Computed values

Compound, Space group, Case, Functional, Remark, Result
rubidium lutetium fluoride Rb3LuF6, C2/m, "(010) surface, 9.9 Å thick", PBEsol, -, EA 1.92 eV
potassium sodium zinc fluoride K2NaZnF6, I4/m, "Cd_{Zn} center, substituted fraction x = 1/4", r2SCAN, -, substitution energy 1.13 eV
CN, -, "(010) film, about 11 Å thick, with Ge for the outermost C", PBEsol, -, average nearest-neighbor distance ⟨dNN⟩ 1.490 Å; thickness t measured between outermost atomic centres 10.47 Å; substituent–host NN distance in the slab 1.941 Å
TiSn3S6Se2, P3m1, "Sb_{Sn} center (site 3 of 3), substituted fraction x = 1/12", r²SCAN+D3(BJ)-ATM, "doubtful: the moment doesn't fit the electron count, so bands are partly filled on this k-mesh", net μ_spin per cell 0.778 μ_B; maximum spin magnetic moment on a single atom 0.106 μ_B
Y3Zn2Al3, Cmcm, -, r2SCAN, -, a-axis lattice constant 4.423 Å; unit cell dimension b 10.59 Å; unit-cell edge length c 14.72 Å
BaRhSbO6, P312, -, SevenNet-l3i5 (machine-learned potential), -, ΔHf -1.50 eV atom⁻¹
cobalt nickel germanide CoNiGe, P-62m, "(10-10) surface, 22.8 Å thick", HSE06, -, DOS near EF (about ±0.2 eV) 0.212 states/eV per atom; near-EF spin polarization 3.91 %; maximum spin magnetic moment on a single atom 1.860 μ_B
BaSrSe2O8, R-3, -, DD-RSH-CAM, -, calculated largest energy gap near the Fermi level 8.840 eV; calculated electronic gap between occupied and empty levels 8.840 eV